| Compound | Space group | System | Theory | Remark | Result |
|---|---|---|---|---|---|
| abstraction reaction Si(CH₃)₄ + H → Si(CH₂)(CH₃)₃ + H₂ in the gas phase | - | - | transition-state theory with Eckart tunneling on PBE0-D3(BJ)//ωB97X-D3(BJ) | - | log10 of the bimolecular rate constant in cm³/(molecule·s) at 100 °C (high-pressure limit) -13.1; log10 of the bimolecular rate constant in cm³/(molecule·s) at 200 °C (high-pressure limit) -12.5; log10 of the bimolecular rate constant in cm³/(molecule·s) at 300 °C (high-pressure limit) -12.0; log10 of the bimolecular rate constant in cm³/(molecule·s) at 400 °C (high-pressure limit) -11.6 |
| reaction cyclo[C(CH3)N(CH3)SiHN(CH3)]* → SiHN(C(CH3)(NCH3))(CH3)* on Ni/Si-terminated NiSi(010) (axes b < a < c) | - | - | RPBE//rev-vdW-DF2 | the top lies below the separated reactants or products | intrinsic activation energy of the surface step, from the adsorbed reactant -0.02 eV |
| the reaction Hf(NH3)Cp2Cl2* → Hf(NH2)Cp2Cl2* + H* on Hf/N-terminated HfN(100) | - | - | optB88-vdW//rev-vdW-DF2 | the same calculation in rev-vdW-DF2 missed its lab check; the barrier may be far too high, as the path may not begin at the reactant's lowest pose; only an estimate, as no saddle converged | intrinsic activation energy of the surface step, from the adsorbed reactant 0.56 eV |
| ordered Ga₀.₅Al₀.₅Sb | P-4m2 | Al-site Ir (IrAl), ordered alloy | DD-RSH-CAM | a lower state may be missing | emission linewidth at 300 K for hole capture by the -1 charge state 0.20 eV |
| gaseous Hf(SiCl3)(NMe2)3 | - | name: tris(dimethylamido)(trichlorosilyl)hafnium | binary-encounter-Bethe (BEB) theory on G0W0 levels//ωB97X-D3(BJ) | not checked against measurements | electron-impact ionisation rate coefficient for Maxwellian electrons at kT = 2 eV 1.5e-15 m³/s; electron-impact ionisation rate coefficient for Maxwellian electrons at kT = 3 eV 1.1e-14 m³/s; electron-impact ionisation rate coefficient for Maxwellian electrons at kT = 5 eV 6.6e-14 m³/s; electron-impact ionisation rate coefficient for Maxwellian electrons at kT = 10 eV 3.2e-13 m³/s |
| LaAlO₃ in the amorphous state | - | reaction La-O + HBr → La-Br + H-O of one molecule with one La-O bond, reaction at one typical 2.43 Å bond, where the attacked La has 8 O ligands and the departing O binds 4 La at 103°, 105° and 110° to that bond | r²SCAN+rVV10 | this method missed its lab check on reaction energies; a learned potential made the glass; other bonds change too; the search is unsure in glasses with a metal; the molecule falls apart with no barrier; the attacked bond doesn't fully break; includes a lasting rearrangement of the glass | change in Gibbs free energy on reaction at 1 bar per gaseous species and 25 °C 1.04 eV; change in Gibbs free energy on reaction at 1 bar per gaseous species and 400 °C 1.67 eV; change in Gibbs free energy on reaction at 1 bar per gaseous species and 900 °C 2.49 eV |
| clean Mo(110) | - | surface Mo atom (bonded to 10 Mo, and to 2 C and Ru of the adsorbate; 0.2 Å above the adsorbate-free surface's top heavy atom) beside intact adsorbed RuCp2, adsorbate coverage of 0.89 per nm² | r²SCAN+rVV10 | partly dissociated, with a bond stretched by over 18% | shortest Mo–Mo bond length 2.64 angstrom; max. Mo-Mo bond distance 3.21 angstrom; shortest Mo–C bond length to the adsorbate 2.19 angstrom; longest surface–adsorbate Mo–C bond 2.36 angstrom; r(Mo_surf–Ru_ads) 2.75 angstrom |
| the reaction SiH3Cl* → SiH2Cl* + H* on Si-terminated tetragonal WSi2(112) precovered with 16.9 F per nm² | - | 1.24 nm² cell | r²SCAN+rVV10//rev-vdW-DF2 | the same calculation in rev-vdW-DF2 missed its lab check on clean surfaces' barriers; the layer has a lower arrangement that the search missed; the barrier may be too high, as the path starts above the reactants' lowest state; the surface itself rearranges; the layer rearranges into a higher form than its reference, and a lower one may exist; may include a further rebuilding of the surface; the clean surface's value is doubtful | ΔE_a,app (covered − clean), with gas-phase reference states 2.15 eV |
| Si₂H₆* → SiH₃SiH₂* + H* on Br-precovered, Si-terminated tetragonal MoSi₂(112) (6.5 Br/nm²) | - | supercell area of 1.24 nm² | r²SCAN+rVV10//rev-vdW-DF2 | the same calculation in rev-vdW-DF2 missed its lab check on clean surfaces' barriers; the layer has a lower arrangement that the search missed; the surface itself rearranges | E_TS relative to the gas-phase reactant 0.49 eV |
| amorphous phase of In-Ga-Zn-O with 1:2:1 cation stoichiometry | - | hydroxyl's O at an O vacancy holding two H (charge +2) | HSE06 ΔSCF on r²SCAN geometries | a learned potential made the glass; some sites include a lasting rearrangement of the glass | O 1s binding energy shift scatter (1σ, 8 sites) 0.43 eV |
| initially bare Ru(10-10), after adsorbing 4.4 N per nm² | - | 0.92 nm² cell | r²SCAN+rVV10 | r2SCAN+rVV10's magnetism here may be an artefact | mean net atomic charge (Bader) of added N with 3 Ru neighbours -0.88 e; mean bonded N-Ru interatomic distance, added N attached to 3 Ru 1.927 angstrom |
| interstitial H in amorphous In-Hf oxide (In:Hf = 5:1) | - | mean over sites | HISS + transition-state theory with r²SCAN prefactors | a learned potential made the glass; not checked against measurements; only 7 of 18 sites gave a value; in r2SCAN it would probably ionise first at some sites; a larger cell would probably lower r2SCAN's barrier at some sites | base-10 logarithm of the transition-state-theory rate (per second) for metal-bound H to hydroxyl conversion over the lowest barrier, q = -1, 100 °C -0.1; base-10 logarithm of the transition-state-theory rate (per second) for metal-bound H to hydroxyl conversion over the lowest barrier, q = -1, 250 °C 3.6; base-10 logarithm of the transition-state-theory rate (per second) for metal-bound H to hydroxyl conversion over the lowest barrier, q = -1, 400 °C 5.7 |
| monoclinic HfO2(010) between W(110) electrodes with 5.6 more O per nm² | - | O atom (bonded to 1 W at 2.10 Å and 2 Hf at 2.13 to 2.17 Å; 2.5 Å from the defect's centre; 2.2 Å into the monoclinic HfO2(010) from the electrode's outer plane) at an O vacancy (3.9 Å into the monoclinic HfO2(010) from the electrode's outer plane) in a stack | PBEsol ΔSCF on r²SCAN geometries | atoms' shifts narrowly missed their lab check; one small model of the interface; includes a wider rearrangement of the stack | O 1s CLS vs. the same atom with the defect absent -0.91 eV; O 1s initial-state shift referenced to the same atom without the defect -1.14 eV; O 1s chemical shift due to final-state effects, relative to the same atom in the defect-free system 0.23 eV |
| CdSe:Ga (wurtzite, P63mc) with Ga_Cd on 6.25% of the Cd sublattice, 1.1×10²¹ cm⁻³ | - | periodic doping, neutral charge state, lattice vectors held at pristine r2SCAN+rVV10 values, SOC off | HSE06 on r²SCAN geometries | not checked against measurements | ε_F − ε_c for the undoped host with a jellium background at matched electron concentration 1.591 eV |
| CCHCH₂CHCCH₂CH₂CO on the (111) surface of platinum | - | - | optB88-vdW//rev-vdW-DF2 | the same calculation in rev-vdW-DF2 missed its lab check | formation energy w.r.t. CH₄(g) + H₂O(g) + H₂(g) 7.05 eV |
| Mg solute at the fcc Ir Σ3 (111)[1-10] STGB (coherent twin) | - | solute in place of Ir, solute density per area 3.12 nm⁻² | PBEsol + SOC + Landauer transport | the same calculation in r2SCAN missed its lab check on pure metals' clean boundaries; may not be converged | segregation-induced change in GB specific resistance 0.283 fΩ m²; AR 0.421 fΩ m²; mean electron reflectivity 43.3 %; areal Landauer conductance 1.029 ×10¹⁵ S/m² |
| Co | P63/mmc | F trapped at a vacancy, ferromagnetic | PBEsol on rescaled RPBE geometries | not checked against measurements | log10 of the vacancy-to-host-atom ratio at which half of the fluorine is trapped at 100 °C -42.7; log10 of the vacancy-to-host-atom ratio at which half of the fluorine is trapped at 400 °C -24.2; log10 of the vacancy-to-host-atom ratio at which half of the fluorine is trapped at 800 °C -15.6 |
| Al(Me-amd)I adsorbed on Al-terminated Ni2Al3(10-11) | - | Me-amd: N,N'-dimethylacetamidinate | RPBE//rev-vdW-DF2 | the same calculation in rev-vdW-DF2 missed its lab check | formation energy relative to Al(s), CH₄(g), NH₃(g), HI(g) and H₂(g) 2.39 eV |
| CF₄ on the fluorinated (111) surface of bixbyite Y₂O₃ carrying 3.1 bridging F atoms per nm² | - | non-dissociative adsorption, θ = 0.52 nm⁻² | rev-vdW-DF2//r²SCAN+rVV10 | not checked against measurements | ΔE_ads (negative means binding) -0.31 eV |
| bare monoclinic-phase HfO₂ (001) substrate | - | Si atom (in C3H9Si; bonded to 3 C, and to O of the surface) of reacted SiMe3(NHSiMe3) (split into C3H10NSi (on Hf) and C3H9Si (on O)), adsorbate coverage of 0.95 per nm² | HSE06 ΔSCF on r²SCAN+rVV10 geometries | not checked against measurements; the surface is metastable, as it has a lower form; other products may be lower | Si 2p3/2 core-level shift relative to Si bonded to N and 3 C in gas-phase SiMe3(NHSiMe3) 0.52 eV |
| Si–Ge bond cleavage in SiH₂(OH)-GeH₃ (a cluster model of SiGe) by aqueous F⁻ in the presence of NH₄⁺ | - | 3 more waters included explicitly, 1 mol dm⁻³ etchant with its components already associated, proceeds associatively | LC-ωPBE-D3(BJ)/SMD//B3LYP-D4 | this method missed its lab check; the change with temperature is unreliable; ωB97M-V's barriers for Ge and SiGe are far above those from measured etch rates | base-10 logarithm of the per-bond Eyring rate in s⁻¹ at 80 °C and a pre-associated etchant concentration of 1 mol L⁻¹ 2.5 |
| bromellite (beryllia) | - | As in an interstitial position (Asᵢ), q = +3, without phonon-carrier scattering, orientational average | r²SCAN + T-matrix and Boltzmann transport | this method missed its lab check on dopants that give free carriers; the defect's scattering is probably a little low | lattice heat conductivity for 1 × 10¹⁷ defects per cubic centimetre at 300 K 352 W m⁻¹ K⁻¹; lattice thermal conductivity at 300 K for a defect concentration of 1 × 10¹⁸ cm⁻³ 339 W m⁻¹ K⁻¹; κ_L at 300 K with 1 × 10¹⁹ defects/cm³ 253 W m⁻¹ K⁻¹; lattice thermal conductivity κ_L (300 K, 1e20 defects/cm³) 90.8 W m⁻¹ K⁻¹; lattice thermal conductivity κ_L (300 K, 1e21 defects/cm³) 23.2 W m⁻¹ K⁻¹ |
| amorphous indium niobium oxide (In:Nb = 5:1 in atomic ratio) with interstitial hydrogen | - | Fermi energy at E_C, chemical potential set by ½H₂ | r2SCAN | a learned potential made the glass; not checked against measurements; single trapped electrons weren't searched, and may be lower in hybrids; some of its traps are shallow in r2SCAN, and may ionise in a larger cell | site-to-site variation (standard deviation) of ΔH_f for the defect with charge -1 0.41 eV |
| NH₂ adsorbed on Ru/Si-terminated CsCl-type RuSi(110) precovered with 10.3 Si per nm² | - | supercell area of 0.97 nm² | rev-vdW-DF2 | this method missed its lab check on clean surfaces | E_form using NH₃ gas and H₂ gas as references -0.69 eV; change in adsorbate binding energy from the clean surface (positive = weakened, negative = strengthened) -0.39 eV |
| amorphous phase of In-Ga-Zn-O with 2:3:1 cation stoichiometry | - | O atom (bonded to 1 In, 1 Ga and 1 Zn; 3.76 Å from the defect) at an O vacancy holding one H (charge +1; as H on metal; the missing O was bonded to 1 In, 2 Ga and 1 Zn; nearest metals Ga at 2.0 Å, Zn at 2.1 Å, In at 2.3 Å, Ga at 2.4 Å and Ga at 3.4 Å) | LAK on r²SCAN geometries | such values missed their lab check; a learned potential made the glass; includes a lasting rearrangement of the glass | ¹⁷O quadrupolar coupling constant C_Q 4.42 MHz |
| ordered Hf₀.₅Zr₀.₅O₂ | Pc | H in an interstitial position complexed with O-site F (Hᵢ–F_O), 1Hf+2Zr-coordinated O site (mean 2.11 Å), net spin polarization 1 μB in the -1 charge state and 0 μB in the -2 charge state | HISS | one charge is never the lowest (negative U); one vibration describes it poorly; the host also self-traps holes; from an extrapolated curve; such barriers missed their lab check, and real ones can be far lower | Marcus hole-capture barrier, q = -2 1.92 eV |
| rutile stannic oxide | P4₂/mnm | Sn-site Ga (GaSn), M_tot = 1 μ_B at q = 0, M_tot = 0 μ_B at q = -1 | DD-r²SCAN + one-dimensional multiphonon theory with HSE06 coupling | the carrier changes its orbital on the way; other routes probably dominate; such values missed their lab check badly, and real capture can be far faster | electron trapping cross-section at 300 K, direct multiphonon mechanism, trap charge 0 before capture 5.7e-23 cm² |
| amorphous In-Ga-Zn oxide (In:Ga:Zn = 1:3:2) | - | O atom (bonded to 1 In and 2 Ga at 1.82 to 2.11 Å), defect-free, quenched sample 6 | HSE06 on r²SCAN geometries | such values missed their lab check; a learned potential made the glass | ¹⁷O quadrupolar coupling constant C_Q 4.45 MHz |
| interstitial O near SiO₂ on the (0001) and (000-1) faces of 4H-SiC | - | 0.4 Å into the amorphous SiO2 from interface 2, the C face, (000-1), of 4H-SiC against SiO2, bonded to 1 C + 1 Si at charge +1, bonded to 3 Si at charge -2 | TASK | one site in one model; the same calculation in HSE06 missed its lab check | Fermi level above the 4H-SiC VBM at which charge states 0 and -2 have equal formation energy 2.89 eV |
| amorphous In-Zn oxide (In:Zn = 1:1) | - | O atom (bonded to 3 In and 1 Zn; 3.98 Å from the defect) at interstitial H (charge +1; as a hydroxyl; nearest metals Zn at 2.5 Å, Zn at 2.5 Å, In at 2.7 Å, In at 3.0 Å and In at 3.0 Å) | r2SCAN | not checked against measurements; a learned potential made the glass; without the cell's charged background, about 0.2 eV higher per unit of positive charge; with the core hole its sign may differ | initial-state ΔBE(O 1s) vs. the O mean in the defect-free film 0.28 eV; initial-state oxygen 1s core-electron binding energy minus that of the same atom without the defect -0.12 eV |
| β-Si₃N₄(0001) functionalized with NH₂ at 6.0/nm² and NH at 6.0/nm² | - | band of the scissor of NH2 bonded to Hf and N (mixed with the scissor of NH2 bonded to Hf and Si; one mode per cell) at the reacting site after the step N-HfCl3* + N2H4 → N-HfCl2(NHNH2)* + HCl (earlier: HfCl4 binds at N-H and loses Cl as HCl), 1.5 nm² surface cell | rev-vdW-DF2 | not checked against measurements; the product may have lower forms | absolute IR intensity A per cell (E-field perpendicular to the surface) 5.9 km/mol |
| SiH3SiHSiH3 adsorbed on Ni-terminated δ-Ni2Si(100) (axes b < a < c) precovered with 2.9 CH2CHCH2 per nm² | - | 1.05 nm² cell | rev-vdW-DF2 | this method missed its lab check on clean surfaces; the layer rearranges into a higher form than its reference, and a lower one may exist; an adsorbate has partly split; an adsorbed state may be short-lived; a bond is so stretched that an adsorbate may be little more than its pieces | change in adsorbate binding energy from the clean surface (positive = weakened, negative = strengthened) 2.06 eV |